Calculated properties

Task: estimate the r²SCAN with semicore states result for a Ga atom (bonded to 5 O at 1.88 to 2.01 Å) (the 3rd highest in coupling of 3 such) in Ga2O3 with an amorphous structure (defect-free, quenched sample 3) (remark: such values missed their lab check; a learned potential made the glass).
Answer: quadrupole coupling C_Q of ⁷¹Ga -13.5 MHz

Task: estimate the ωB97X-D3(BJ) result for the gas-phase reaction MoO2Br2 + cyclo[OSiH2OSiH2OSiH2OSiH2] → MoO2(OSiH2OSiH2OSiH2OSiH2Br)Br (second reactant: a molecular model of a siloxane ring of four Si; surface modeled: silica).
Answer: Mo-Br distance (reacting bond in the first reactant) 2.38 Å, Mo-Br Mayer bond order (reacting bond in the first reactant) 1.03, Hirshfeld charge on the Mo in the first reactant 0.83 e, Si-O distance (reacting bond in the second reactant) 1.63 Å, Si-O Mayer bond order (reacting bond in the second reactant) 1.12 and Hirshfeld charge on the Si at the reaction site in the second reactant 0.5 e

Task: estimate the scalar-relativistic r²SCAN result for an isolated neutral Cr–Pb atom pair (lowest electronic state found, classical scattering by the repulsive part of the potential, by centre-of-mass energy) (remark: not checked against measurements).
Answer: momentum-transfer cross section (at 100 eV) 4.93 Å², momentum-transfer cross section (at 300 eV) 3.03 Å², momentum-transfer cross section (at 1000 eV) 1.65 Å² and momentum-transfer cross section (at 3000 eV) 0.895 Å²

Task: estimate the ωB97M-V/SMD//B3LYP-D4 result for the aqueous cleavage of the Si-N bond of Si(NH2)3-NHCH3 (a cluster model of SiCN) by acid hydrolysis with H3O⁺ (3 further explicit waters, etchant at 1 mol/L, associative path) (remark: this method missed its lab check; probably overstates the barrier, as another protonated group would leave first; ωB97M-V's Si-N barriers are far below those from measured etch rates).
Answer: gas-phase electronic part of the Gibbs energy barrier at 25 °C 44.0 kJ/mol, continuum solvation part of the Gibbs energy barrier at 25 °C 11.3 kJ/mol, zero-point part of the Gibbs energy barrier at 25 °C -10.1 kJ/mol, thermal enthalpy part of the Gibbs energy barrier at 25 °C 1.4 kJ/mol and entropic (-TΔS) part of the Gibbs energy barrier at 25 °C -4.9 kJ/mol

Q: What does r²SCAN with semicore states give for an In atom (bonded to 5 O at 2.03 to 2.35 Å) in amorphous indium zinc oxide with an atomic In:Zn ratio of 1:2 (defect-free, quenched sample 2) (remark: such values missed their lab check, which had only other elements; a learned potential made the glass)?
A: The quadrupole coupling C_Q of ¹¹⁵In is 269 MHz.

Task: estimate the ωB97X-D3(BJ) result for gaseous RuMeCl2⁻ (triplet, anion of: dichloro(methyl)ruthenium).
Answer: zero-point energy 1.010 eV, lowest harmonic wavenumber 81 cm-1 and highest harmonic wavenumber 3113 cm-1

Q: What does transition-state theory on r²SCAN+rVV10 give for the reaction Si-O + H2O → Si-OH + H-O of one molecule with one Si-O bond in amorphous-phase Al2SiO5 (at one 1.61 Å bond picked as typical, with the attacked Si bonded to 4 O, and the leaving O to 2 Si at an angle of 144° to the bond) (remark: not checked against measurements; a learned potential made the glass; other bonds change too; may be several orders of magnitude too high; the search is unsure in glasses with a metal; the highest of 2 saddles; includes the molecule's move from another atom, where it may react more easily; a higher saddle may lie on the way; no tunnelling or back reaction)?
A: The log10 of the rate constant in s⁻¹ (once the molecule is beside the bond, 25 °C) is -29.8.

Task: estimate the HSE06 result for an O vacancy holding one H (charge 0; as H on metal; the missing O was bonded to 2 In and 1 Ga; nearest metals Ga at 1.7 Å, In at 1.9 Å, Ga at 3.3 Å, In at 3.4 Å and Zn at 3.7 Å) in low-density amorphous InGaZnO4 (4.75 g/cm³) (remark: not checked against measurements; a learned potential made the glass).
Answer: energy relative to the mean of the two neighbouring charge states (positive if this form is never stable) 0.09 eV

Q: What does BEEF-vdW on rev-vdW-DF2 geometries give for an ordered monolayer of the thiol C11H25NS (R-SH → RS* + ½ H2, R = 11-aminoundecyl) on clean copper (111) surface (3.64 molecules per nm², 1 per cell) (remark: not checked against measurements; without the metal adatoms that real thiolates bind)?
A: The reaction energy per molecule (from the uncoated surface and the gas, negative if favourable) is -1.35 eV.

Q: What does LDA give for La-substituted polar orthorhombic HfO2 with La on 6.25% of cation sites and 1.56% of the O sites vacant to compensate it ((001) film at -1% biaxial strain, one quasi-random Hf30La2O63 cell, single domain, axis 1 the long one and 3 along the polarization as counted from fluorite) (remark: not checked against measurements)?
A: The piezoelectric constant e33 is -1.31 C/m², the piezoelectric constant e31 is -0.97 C/m², the piezoelectric constant e32 is -1.40 C/m², the piezoelectric constant e15 is -0.08 C/m² and the piezoelectric constant e24 is 0.73 C/m².

Task: estimate the HSE06 result for a Zn-on-Al substitution paired with an interstitial H atom in aluminum nitride (AlN) (in its lowest form at each charge) (remark: the pair may not be bound; not checked against measurements).
Answer: change in formation energy at a hydrostatic volume change of -1.5% (charge -2, Fermi level at the valence band top) 168 meV, change in formation energy at a hydrostatic volume change of +1.5% (charge -2, Fermi level at the valence band top) -170 meV, change in formation energy at -2% biaxial strain in the (001) plane (charge -2, Fermi level at the valence band top) 576 meV, change in formation energy at +2% biaxial strain in the (001) plane (charge -2, Fermi level at the valence band top) -640 meV, change in formation energy at -1% strain under uniaxial stress along [100] in the most favourable orientation (charge -2, Fermi level at the valence band top) 113 meV and change in formation energy at +1% strain under uniaxial stress along [100] in the most favourable orientation (charge -2, Fermi level at the valence band top) -118 meV

Task: estimate the r²SCAN on HSE06 geometries result for interstitial N in gallium nitride (GaN) (charge 0, spin 1/2, about Cs symmetry, nucleus: N with 4 Ga at 1.92 to 1.97 Å, 3.77 Å from the atom with the most spin, mean of 2 alike).
Answer: quadrupole coupling eQVzz/h of ¹⁴N -0.69 MHz and net spin on the atom (in its Voronoi cell) 0.026 electrons

Q: What does rev-vdW-DF2//r²SCAN+rVV10 give for the reaction HfCp(NMe2)3 → Hf(C5H5)(NMe2)2* + NMe2* (HfCp(NMe2)3 = (cyclopentadienyl)tris(dimethylamido)hafnium) at a full inhibitor layer of butanoic acid (bound by nPrCOOH → C4H7O2* + ½ H2; 6.3 per nm²), less one molecule per cell, on pristine Ru(0001) (1.57 nm² cell) (remark: not checked against measurements; from a constrained structure, not a true saddle)?
A: The transition-state energy (relative to the separated reactants) is 5.74 eV, the activation barrier (from the adsorbed state) is 6.25 eV and the shift of the transition-state energy by the inhibitor (inhibited less uninhibited surface, each at its best site) is 7.52 eV.

Task: estimate the DD-RSH-CAM result for Sr on Ge's site in α-GeTe (space group R3m).
Answer: distance from the Sr atom to its nearest neighbour, Te (charge 0) 3.17 Å and displacement of the Sr atom from the lattice site (charge 0) 0.25 Å

Q: What does ωB97M-V//ωB97X-D3(BJ) give for the gas-phase dissociative electron attachment e⁻ + GeMe3(CH2Ph) → GeMe2(CH2Ph)⁻ + CH3 (remark: not checked against measurements)?
A: The thermochemical threshold energy at 0 K is 1.91 eV.

Task: estimate the r²SCAN on r²SCAN+rVV10 geometries result for a C atom (bonded to O and 2 C; one of 2 alike) of intact adsorbed acetylacetone (enol) on non-crystalline Al2O3 carrying 7.2 fluorine atoms per nm² of surface (coverage 0.90 per nm²) (remark: one small patch, and a learned potential made the glass; the surface is metastable, as it has a lower form).
Answer: Bader charge of C (ground state) 0.74 e and range of the initial-state C 1s shifts over the like atoms (highest less lowest) 0.09 eV

Q: What does r²SCAN give for an O atom (bonded to 4 In; 2.56 Å from the defect) at interstitial H (charge -1; as H on metal; nearest metals In at 1.8 Å, In at 2.0 Å, In at 2.4 Å, In at 3.2 Å and In at 3.6 Å) in amorphous In-Ga-Zn oxide (In:Ga:Zn = 4:1:1) (remark: such values missed their lab check; a learned potential made the glass; the structure isn't a minimum in HSE06; usually not the lowest form at this charge; includes a lasting rearrangement of the glass)?
A: The quadrupole coupling C_Q of ¹⁷O is -1.32 MHz and the field-gradient asymmetry η is 0.74.

Q: What does ωB97X-D3(BJ) give for gaseous Ta(NEt2)2⁻ (triplet, anion of: bis(diethylamido)tantalum) (remark: a ground state's spin is unsure)?
A: The Ta-N distance (center to ligand) is 2.018 Å and the N-Ta-N angle is 143 degrees.

Q: What does ωB97M-V//ωB97X-D3(BJ) give for the reaction Ir(CO)(NH3)(g) + e⁻ → Ir(CO)(g) + NH3⁺(g) + 2e⁻ (remark: not checked against measurements)?
A: The thermochemical threshold energy at 0 K is 11.88 eV.

Task: estimate the HSE06 result for wurtzite GaN doped with 25% Yb on the cation sites (stress-free, one quasi-random Ga36Yb12N48 cell) (remark: not checked against measurements).
Answer: static permittivity perpendicular to c (at fixed strain) 10.10 and static permittivity along c (at fixed strain) 12.35

Task: estimate the PW6B95-D3(BJ)//ωB97X-D3(BJ) result for the gas-phase formation of MoO(SiCl3)Cl2 and HCl from MoOCl3 and SiHCl3 by silylation (remark: not checked against measurements).
Answer: reaction enthalpy at 298 K 57.5 kJ/mol

Task: estimate the r²SCAN+rVV10 result for HCl adsorbed on bare β-Mo2N(001) (coverage 0.69 per nm², intact) (remark: this method missed its lab check; the surface is metastable, as it has a lower form; at best metastable, as a reacted form is lower in r2SCAN+rVV10).
Answer: adsorption energy (negative if bound) -0.48 eV

Q: What does LDA give for α-PbO2-type TiO2 co-doped with 1 W on Ti sites and 2 N on O sites in 8 formula units (lowest arrangement found, stress-free) (remark: the same calculation in r2SCAN+rVV10 missed its lab check; these methods wrongly put other TiO2 phases below rutile; the α-PbO2-type cell's phonons weren't tested)?
A: The energy relative to the rutile phase is -27.6 meV per formula unit.

Task: estimate the HISS result for Mo on Zr's site in monoclinic ZrO2 (space group P21/c) (net spin 1 μB at charge +1 and 2 μB at charge 0) (remark: such values missed their lab check).
Answer: vertical emission energy if radiative (electron capture at charge +1) 2.04 eV and vertical photoionization energy (electron release from charge 0) 4.27 eV